DFT results

formula  system  functional  remark  result
β-Si$_3$N$_4$(0001) covered with NH$_2$ (6.0 nm⁻²) and NH (6.0 nm⁻²)  band of the scissor of NH2 bonded to Si (one mode per cell) at the reacting site after the step N-HfCl2(NH2)* + NH3 → N-HfCl(NH2)2* + HCl (earlier: HfCl4 binds at N-H and loses Cl as HCl, then NH3 replaces the grafted group's Cl with NH2, releasing HCl), 1.5 nm² cell  PBEsol  not checked against measurements; the product may have lower forms; rough, from few k-points  IR intensity per cell summed over both in-plane directions 17 km/mol
clean Mo(110) surface  band of the bend of SiH bonded to three Mo (the lower in wavenumber of 2 such; one mode per cell) at the reacting site after the step SiH4 → SiH3* + H*, 1.1 nm² cell  rev-vdW-DF2  not checked against measurements; the product may have lower forms  I$_{IR}$ per cell (E ⊥ surface) 1.1 km/mol
α-cristobalite SiO2(101) with 4.9 single silanols per nm²  band of the bend of OH bonded to Hf and Zr (the highest in wavenumber of 3 such; one mode per cell) at the reacting site after the step Zr-O-H* + HfCl4 → Zr-O-HfCl3* + HCl (earlier: ZrCl4 binds at O-H and loses Cl as HCl, then H2O replaces the grafted group's Cl with OH, releasing HCl (three times)), 1.6 nm² cell  PBEsol  not checked against measurements; the product may have lower forms; rough, from few k-points  IR intensity per cell summed over both in-plane directions 380 km/mol
otherwise H-covered Si(001)-2×1  band of the bend of GeH bonded to Ge and two Si (2 modes per cell) at the reacting site before the step Br* + H* → HBr(g) (at the two atoms of one dimer (Ge-Br and Ge-H)), 2.4 nm² cell  rev-vdW-DF2  not checked against measurements  I$_{IR}$ per cell (E ⊥ surface) 0.1 km/mol
bare Ru(0001)  band of the antisymmetric C-H stretch of CH3 bonded to Si (3 modes per cell) at the reacting site after the step SiMe3* → SiMe2* + Me* (earlier: SiMe3(NMe2) dissociates at its bond to NMe2), 1.0 nm² cell  rev-vdW-DF2  not checked against measurements; the product may have lower forms  I$_{IR}$ per cell (E ⊥ surface) 1.7 km/mol
aminated monoclinic HfO2(001), with 3.8 bridging NH2 and 3.8 bridging OH per nm²  band of the O-H stretch of hydrogen-bonded OH bonded to two Hf (one mode per cell) at the reacting site after the step N-H* + SiMe3(NMe2) → N-SiMe3* + HNMe2, 1.1 nm² cell  rev-vdW-DF2  not checked against measurements; the product may have lower forms  I$_{IR}$ per cell (E ⊥ surface) 4.0 km/mol
clean Ir(111) surface  band of the bend of CH bonded to two C and Ru (the 5th highest in wavenumber of 5 such; 3 modes per cell) at the reacting site after the step Ru(EtCp)2 → C14H17Ru* + H* (Ru(EtCp)2 dissociates at a C-H bond of an ethyl's CH3), 1.0 nm² cell  PBEsol  not checked against measurements; the product may have lower forms  I$_{IR}$ per cell (E ⊥ surface) 11 km/mol
OH-terminated amorphous InGaZnO$_4$ (6.9 OH nm⁻²)  band of the bend of OH bonded to Ga (the lower in wavenumber of 2 such; one mode per cell) at the reacting site after the step O-H* + O-AlMe2* → (O)2AlMe* + CH4 (earlier: AlMe3 monomer binds at O-H and loses Me as CH4), 1.2 nm² cell  PBEsol  not checked against measurements; one small patch, and a learned potential made the glass; another conformer than in r2SCAN+rVV10; the product may have lower forms; rough, from few k-points  IR intensity per cell summed over both in-plane directions 75 km/mol